{"formula": "Hf3SnO8", "sg": "Amm2", "xc": "GLLB-SC", "hole mass (harmonic mean over directions) [m_e]": 1.789}
{"formula": "K4SnTe4", "sg": "P-43m, cubic", "xc": "DFT (PBEsol)", "remark": "doubtful", "hole mass (harmonic mean over directions) [m_e]": 3.637}
{"formula": "InAlN2", "sg": "P3m1", "xc": "r2SCAN meta-GGA", "hole mass (harmonic mean over directions) [m_e]": 0.583, "shear modulus (Hill average) [GPa]": 78.57, "Young's modulus (Hill average) [GPa]": 203.9, "elastic constant C11 [GPa]": 274.4, "elastic constant C12 [GPa]": 111.3}
{"formula": "Janus SnSSe", "sg": "P3m1", "xc": "PBEsol+D3(BJ)", "hole mass (harmonic mean over directions) [m_e]": 0.531}
{"formula": "monoclinic LiYO2", "sg": "P21/c", "case": "-1.2% biaxial strain in the (001) plane", "xc": "GLLB-SC", "remark": "doubtful", "hole mass (harmonic mean over directions) [m_e]": 1.535}
{"formula": "ordered Ge0.75Si0.25O2", "sg": "Cmmm, orthorhombic", "case": "under biaxial strain of +1.5% in the (100) plane, other dimensions fixed", "xc": "DFT (PBE)", "hole mass (harmonic mean over directions) [m_e]": 1.375, "energy relative to the unstrained cell [meV/atom]": 7.448, "mean in-plane stress, positive in tension [GPa]": 8.815}
{"formula": "YNbO4", "sg": "Cmmm, orthorhombic", "case": "at 3 gigapascals", "xc": "r2SCAN meta-GGA", "hole mass (harmonic mean over directions) [m_e]": 2.200}
{"formula": "Cd3Mg3SSe5", "sg": "P3m1, trigonal", "xc": "DFT (PBE)", "hole mass (harmonic mean over directions) [m_e]": 0.419, "shear modulus (Hill average) [GPa]": 15.52, "Young's modulus (Hill average) [GPa]": 41.87, "elastic constant C11 [GPa]": 68.15, "elastic constant C12 [GPa]": 38.06}
{"formula": "Ba3ZrTi2O9", "sg": "Pmm2", "case": "+1% uniaxial strain along [001]", "xc": "DFT (PBEsol)", "remark": "doubtful", "hole mass (harmonic mean over directions) [m_e]": 1.309}
{"formula": "GeZrO4", "sg": "R-3m", "xc": "DFT (PBEsol)", "hole mass (harmonic mean over directions) [m_e]": 1.395}
{"formula": "Si3GeSn2", "sg": "Imm2, orthorhombic", "xc": "r2SCAN meta-GGA", "hole mass (harmonic mean over directions) [m_e]": 0.119}
{"formula": "Cs2Li2SiO4", "sg": "P-1, triclinic", "case": "(100)-plane biaxial strain: -3.6%", "xc": "DFT (PBE)", "remark": "doubtful", "hole mass (harmonic mean over directions) [m_e]": 3.598}